Computed values

B1 Rh3 Sc1 (P4/m) was studied in r2SCAN meta-GGA (remark: the magnetic order is undecided), where its magnetic moment per atom equals 0.16 Bohr magnetons per atom.
Within HSEsol, Ca1 K1 P1 (P63/mmc) is found to have a magnetic moment per atom of 0.00 Bohr magnetons per atom.
Cl1 Cu1 La3 O5 (P4/nmm) was studied in r2SCAN+rVV10, where its magnetic moment per atom equals 0.00 Bohr magnetons per atom.
Ga1 Ge1 Li1 (F-43m) was studied in r2SCAN meta-GGA, where its magnetic moment per atom equals 0.00 Bohr magnetons per atom.
Ac7Pt4As6 (R-3m) was studied in r2SCAN meta-GGA, where its magnetic moment per atom equals 0.00 Bohr magnetons per atom.
Ag2 Ge1 Ra1 Te4 (I222) was studied in r2SCAN meta-GGA, where its magnetic moment per atom equals 0.00 Bohr magnetons per atom.
Within r2SCAN meta-GGA, chalcopyrite zinc silicon diarsenide is found to have a magnetic moment per atom of 0.00 Bohr magnetons per atom.
Al2 B1 Ni6 (Fm-3m) was studied in r2SCAN meta-GGA, where its magnetic moment per atom equals 0.00 Bohr magnetons per atom.
Ag1 S2 Y1 (I41md) was studied in r2SCAN+rVV10, where its magnetic moment per atom equals 0.00 Bohr magnetons per atom.
Cu2 Th1 (P6/mmm) was studied in r2SCAN meta-GGA, where its magnetic moment per atom equals 0.00 Bohr magnetons per atom.
Within r2SCAN+D4, Ac1 Br1 Te1 (P4/nmm) is found to have a magnetic moment per atom of 0.00 Bohr magnetons per atom.
Hf3Nb2Ir3 (P63/mcm) was studied in r2SCAN meta-GGA, where its magnetic moment per atom equals 0.00 Bohr magnetons per atom.
Within r2SCAN meta-GGA, Li2GeF6 (P321) is found to have a magnetic moment per atom of 0.00 Bohr magnetons per atom.
Se1 Te1 W1 (Pm) was studied in r2SCAN+rVV10, where its magnetic moment per atom equals 0.00 Bohr magnetons per atom.
Cl6 Li1 Mn1 V1 (Pnn2) was studied in r2SCAN+U, where its magnetic moment per atom equals 0.00 Bohr magnetons per atom.
F2 O3 Te2 (P-1) was studied in r2SCAN+D4, where its magnetic moment per atom equals 0.00 Bohr magnetons per atom.
Within r2SCAN meta-GGA, Fe6 N1 Rh2 (Cmmm) is found to have a magnetic moment per atom of 2.08 Bohr magnetons per atom.
Within r2SCAN+rVV10, Tl2AuPTe4 (I-42m) is found to have a magnetic moment per atom of 0.00 Bohr magnetons per atom.
Within r2SCAN meta-GGA, As1 Na1 Se2 (Cc) is found to have a magnetic moment per atom of 0.00 Bohr magnetons per atom.
Within r2SCAN meta-GGA, Ge2 Ni2 Th1 (I4/mmm) is found to have a magnetic moment per atom of 0.00 Bohr magnetons per atom.
Bi1 Li2 Na1 (Fm-3m) was studied in r2SCAN meta-GGA, where its magnetic moment per atom equals 0.00 Bohr magnetons per atom.
Ag2 Ba1 S2 (I4/mmm) was studied in r2SCAN meta-GGA, where its magnetic moment per atom equals 0.00 Bohr magnetons per atom.
Cr3 K2 S4 (Cm) was studied in r2SCAN meta-GGA (remark: the magnetic order is undecided), where its magnetic moment per atom equals 0.00 Bohr magnetons per atom.
Within LAK, K2 P2 Rb2 Zn1 (R-3m) is found to have a magnetic moment per atom of 0.00 Bohr magnetons per atom.